At the GGA-PBEsol level, SbGaBr6 in R-3 shows an electron band mass of 1.20 m_e.
At the GGA-PBEsol level, monoclinic KLiZn3O4 in Cm shows an electron band mass of 0.28 m_e.
According to r²SCAN, LiCaFeO3 in C2 (remark: doubtful) has an electron band mass of 4.35 m_e.
According to mBJ, monoclinic BaZrHf2O7 in C2 (lattice parameters set to BaZrTi2O7 values) (remark: doubtful) has an electron band mass of 2.76 m_e.
At the GGA-PBEsol level, monoclinic CsKGe2H6 in Pm shows an electron band mass of 0.77 m_e.
According to r²SCAN+rVV10, cubic TaRuFeAl in F-43m has an electron band mass of 0.24 m_e.
At the rVV10 level, triclinic C8H10N2O6 in P1 (external pressure of 3 GPa) (remark: doubtful) shows an electron band mass of 3.91 m_e.
At the MVS level, orthorhombic bismuth antimonate in Cmc21 shows an electron band mass of 1.87 m_e.
According to HSE12s, rhombohedral K3AuS2 in R32 has an electron band mass of 0.54 m_e.
According to revTPSS, monoclinic BaZrTi2O7 in C2 has an electron band mass of 2.19 m_e.
According to GGA-PBEsol, Mg2Cd3SeSTe3 in C2221 has an electron band mass of 0.13 m_e.
According to r²SCAN, orthorhombic SrZnGeSe4 in Ama2 has an electron band mass of 0.43 m_e.
According to r²SCAN, hexagonal zinc metatitanate (-1% strain applied along the [0001] axis) has an electron band mass of 3.19 m_e.
At the r²SCAN level, rhombohedral NaBrF2 in R-3m (external pressure of 15 GPa) shows an electron band mass of 0.73 m_e.
According to r²SCAN+D3(BJ), monoclinic C4H6O2 in P21/c (external pressure of 1.5 GPa) (remark: doubtful: the cell isn't fully relaxed) has an electron band mass of 8.12 m_e.
At the mTASK level, triclinic C20H24N4O10 in P-1 (remark: doubtful) shows an electron band mass of 8.10 m_e.
According to HSE06, Pb2SnZnS4 in Pm has an electron band mass of 0.52 m_e.
At the LDA level, hcp argon shows an electron band mass of 0.49 m_e. Measurements on Ar (solid, Fm-3m) find an electron mass of 0.45 m_e (from Wannier series of CH3I impurity, impurity exciton spectra).
At the optB88-vdW level, cubic BaTiO3 in Pm-3m shows an electron band mass of 0.58 m_e. Experimentally, BaTiO3 (phase not stated) has an electron mass of 10 m_e (smallest effective mass, slightly oxygen-deficient).
At the r²SCAN+D3(BJ)+SOC level, Cu2HgSiSeS2Te in Cm (+3% uniaxial strain along [001]) shows an electron band mass of 0.14 m_e.
At the GGA-PBEsol level, monoclinic In4GaAlP6 in Cm (lattice parameters set to In4GaAlAs6 values) shows an electron band mass of 0.03 m_e.
At the TASK level, trigonal Mg4Cd4S7Se in P3m1 shows an electron band mass of 0.29 m_e.
According to rVV10, triclinic C12H24N2Se2 in P-1 has an electron band mass of 3.20 m_e.
At the GGA-PBEsol level, rhombohedral KRbSn2O3 in R-3m shows an electron band mass of 0.26 m_e.